Calculated properties

In₃Lu₂La (space group P4/mmm) was studied in DFT-PBEsol, where its lowest optical phonon frequency at Γ (imaginary shown as negative) equals 60.84 cm^-1.
Within DFT-r2SCAN, TaSc2Ru3 (space group P4/mmm) (on the lattice of TaTi2Ru3) is found to have a lowest optical phonon frequency at Γ (imaginary shown as negative) of 97.49 cm^-1.
ZnBe₂Se₃ (space group Cc) (+1.2% biaxial strain in the (001) plane) was studied in DFT-PBEsol, where its lowest optical phonon frequency at Γ (imaginary shown as negative) equals 73.90 cm^-1, its mean electronic dielectric constant ε_∞ equals 6.520 and its isotropically averaged refractive index n(λ → ∞) equals 2.553.
ordered Ga₀.₄In₀.₄Al₀.₂N (space group R3̄m) was studied in DFT-r2SCAN, where its lowest optical phonon frequency at Γ (imaginary shown as negative) equals 84.97 cm^-1.